First-principles data

r2SCAN meta-GGA run on Ca8Pt2Zn intermetallic (space group #8) finished: Ca 3d partial density of states at the Fermi level per eV per Ca atom = 0.56, Pt 5d partial density of states at the Fermi level per eV per Pt atom = 0.087, Zn 3d partial density of states at the Fermi level per eV per Zn atom = 0.004
r2SCAN meta-GGA run on ZrTiCoIr intermetallic (space group #216) finished: imaginary part of the interband dielectric function at 3 eV = 21, imaginary part of the interband dielectric function at 5 eV = 14
r2SCAN meta-GGA run on PuSb4O12 (space group #204) finished: valence-band separation E_v1 − E_v2 within the VBM spin channel = 0.00 eV, energy distance to the opposite-spin VBM = 0.14 eV
r2SCAN meta-GGA run on NbVRh2 intermetallic (space group #123) finished: Nb 4d partial density of states at the Fermi level per eV per Nb atom = 0.65, V 3d partial density of states at the Fermi level per eV per V atom = 0.81, Rh 4d partial density of states at the Fermi level per eV per Rh atom = 0.26
r2SCAN+rVV10 run on SrPbGeS4 (space group #11) finished: energy offset between the first and second valence bands = 0.18 eV
r2SCAN+rVV10 run on C2H12BI3N2 (space group P21/m) finished: m*_DOS (electrons) = 2.5 m_e, effective density of states for electrons at T = 300 K = 9.8e+19 cm^-3, energy of the next conduction band above the lowest one = 0.00 eV, hole effective mass = 0.31 m_e, hole DOS effective mass = 4.3 m_e, effective valence band density of states (300 K) = 2.2e+20 cm^-3
r2SCAN meta-GGA run on La2Pd4AlSi3 (space group P-4m2) finished: imaginary part of the interband dielectric function at 0.5 eV = 90, imaginary part of the interband dielectric function at 0.75 eV = 45, imaginary part of the interband dielectric function at 1 eV = 26, imaginary part of the interband dielectric function at 1.25 eV = 16, imaginary part of the interband dielectric function at 1.5 eV = 14, imaginary part of the interband dielectric function at 2 eV = 13
r2SCAN meta-GGA run on TiV4W5 intermetallic (space group #123) finished: unscreened Drude ħω_p = 6.61 eV, minimum unscreened ħω_p over polarizations = 5.25 eV, lowest bulk plasmon energy = 16.20 eV, opaque-surface solar absorptance α_sol = 35 %, daylight transmission at 10 nm thickness = 19 %, hyperbolic bandwidth = 0.00 eV